First-principles data

[PBEsol] SrZn4Ge3 [P4/mmm], neutral Ge vacancy (5-fold site), 32-atom cell, from the pure elements: formation enthalpy = 0.98 eV
[rMS-RPBEl] PtPdSi [Pnma, No. 62], neutral Pd-on-Pt antisite, 24-site supercell, all Δμ = 0 relative to the elemental phases (remark: doubtful: it includes the strain energy of another functional's geometry): formation enthalpy = 0.08 eV
[SevenNet-0 (machine-learned potential)] Ta10Ga6C [P-31m, No. 162], neutral O interstitial, 34-site supercell, all Δμ = 0 relative to the elemental phases: formation enthalpy = -3.30 eV
[r2SCAN+rVV10] La2FePdO6 [R-3, No. 148], neutral Fe-on-La antisite, 30-site supercell, all Δμ = 0 relative to the elemental phases (remark: not the ground state): formation enthalpy = 7.03 eV
[PET-OMAD-S+D3(BJ) (machine-learned potential)] Hg2Zn6S5Se3 [R3m], neutral S vacancy (site 1 of 5), 48-atom cell, from the pure elements: formation enthalpy = 0.73 eV
[HSE06] K2RuBr6 [C2/m, No. 12], neutral K vacancy defect, 36-site supercell, all Δμ = 0 relative to the elemental phases (remark: doubtful: it includes the strain energy of another functional's geometry): formation enthalpy = 4.77 eV
[MACE-MPA-0 (machine-learned potential)] Mg2ScTaO6 [R3, No. 146], neutral O vacancy defect (site 2 of 2), 40-site supercell, all Δμ = 0 relative to the elemental phases: formation enthalpy = 6.71 eV
[r2SCAN+rVV10+SOC] YGa6 [P4/nbm, No. 125], neutral Ga vacancy defect (3-fold site), supercell size: 28 atoms, chemical potential limit: Ga-rich: formation enthalpy = 0.92 eV
[MACE-MPA-0 (machine-learned potential)] MnFe6Ga [P-6m2, No. 187], neutral Ga-on-Fe antisite (site 2 of 2), 24-site supercell, all Δμ = 0 relative to the elemental phases: formation enthalpy = -0.30 eV
[PET-OMat-S (machine-learned potential)] In6P4AsSb [C2, No. 5], neutral P vacancy defect (site 4 of 4), 36-site supercell, all Δμ = 0 relative to the elemental phases: formation enthalpy = 1.75 eV
[PBEsol] Sc4PdNi2Cu [R-3m], neutral Pd vacancy, 32-atom cell, from the pure elements: formation enthalpy = 2.19 eV
[HSE06] Hf8CN7 [P2/m, No. 10], neutral N vacancy defect (site 1 of 5), 32-site supercell, all Δμ = 0 relative to the elemental phases (remark: doubtful: it includes the strain energy of another functional's geometry): formation enthalpy = 3.24 eV
[AM05] Co2Al2Ge [P-3m1, No. 164], neutral Co self-interstitial, 30-site supercell, all Δμ = 0 relative to the elemental phases (remark: doubtful: it includes the strain energy of another functional's geometry): formation enthalpy = -1.10 eV
[HSE06] Ti4BiN2S [P-6m2], neutral Ti-on-Bi antisite, 32-atom cell, from the pure elements (remark: doubtful: it includes the strain energy of another functional's geometry): formation enthalpy = 0.10 eV
[LDA+SOC] Mg3Y2Cu [R-3m], neutral Y vacancy, 24-atom cell, from the pure elements (remark: doubtful: it includes the strain energy of another functional's geometry): formation enthalpy = 1.70 eV
[LDA] ZnGaNO [Pmc2_1, No. 26], neutral Zn-on-Ga antisite, 32-site supercell, all Δμ = 0 relative to the elemental phases (remark: doubtful: it includes the strain energy of another functional's geometry): formation enthalpy = 2.54 eV
[HSE06] NaNiO6I [P312, No. 149], neutral Ni self-interstitial, 27-site supercell, all Δμ = 0 relative to the elemental phases: formation enthalpy = -3.39 eV
[PBEsol] V2Mn3Ru3 [R3m], neutral Ru vacancy (site 2 of 3), 32-atom cell, from the pure elements (remark: doubtful): formation enthalpy = 2.15 eV
[HSE06] Ba2SrPbSe4 [P2/m], neutral Ba vacancy (site 2 of 2), 32-atom cell, from the pure elements (remark: doubtful: it includes the strain energy of another functional's geometry): formation enthalpy = 7.40 eV
[r2SCAN] Ga6AsSb5 [R3, No. 146], neutral Ga vacancy defect (site 2 of 4), 24-site supercell, all Δμ = 0 relative to the elemental phases (remark: doubtful): formation enthalpy = 2.26 eV
[PET-MAD-S 1.6 (machine-learned potential)] Ti4NbCN4 [R3m, No. 160], neutral N vacancy defect (site 2 of 4), 40-site supercell, all Δμ = 0 relative to the elemental phases: formation enthalpy = 2.56 eV
[LDA] Rb2MgZnF6 [P4/mmm, No. 123], neutral Mg self-interstitial, 30-site supercell, all Δμ = 0 relative to the elemental phases (remark: doubtful: it includes the strain energy of another functional's geometry): formation enthalpy = 0.58 eV
[PBEsol] MnCoGa2 [P4/mmm, No. 123], neutral Ga vacancy defect, 32-site supercell, all Δμ = 0 relative to the elemental phases: formation enthalpy = 2.25 eV
[r2SCAN] PtSnS [Pca2_1, No. 29], neutral Sn-on-Pt antisite, 24-site supercell, all Δμ = 0 relative to the elemental phases: formation enthalpy = 2.74 eV
[PBEsol] Sr3Mg2Au4Ga2 [P-3m1, No. 164], neutral Au vacancy defect (4-fold site), 33-site supercell, all Δμ = 0 relative to the elemental phases: formation enthalpy = 1.41 eV
[r2SCAN] MgY2AlN [P4/mmm, No. 123], neutral Y vacancy defect, 30-site supercell, all Δμ = 0 relative to the elemental phases: formation enthalpy = 3.88 eV
[SOGGA11] Ti2NbMo5 [I4/mmm, No. 139], neutral Mo-on-Nb antisite, 32-site supercell, all Δμ = 0 relative to the elemental phases (remark: doubtful: it includes the strain energy of another functional's geometry): formation enthalpy = -0.03 eV
[rev-vdW-DF2] SnSi7Ge8 [P3m1], neutral O interstitial, 32-atom cell, from the pure elements (remark: doubtful: it includes the strain energy of another functional's geometry): formation enthalpy = -2.24 eV
[PBEsol] PdSbSe [P2_13, No. 198], neutral C interstitial, 24-site supercell, all Δμ = 0 relative to the elemental phases: formation enthalpy = 4.20 eV
[AM05] Tl2Sn2S3 [C2/c, No. 15], neutral Sn-on-Tl antisite, 28-site supercell, all Δμ = 0 relative to the elemental phases (remark: doubtful: it includes the strain energy of another functional's geometry): formation enthalpy = 0.60 eV
[PBEsol] Hf3ZrTiN5 [R3m], neutral Zr vacancy, 40-atom cell, from the pure elements: formation enthalpy = 2.83 eV
[r2SCAN] CaCo3V4O12 [Im-3, No. 204], neutral vanadium vacancy defect, 40-site supercell, all Δμ = 0 relative to the elemental phases (remark: doubtful): formation enthalpy = 5.27 eV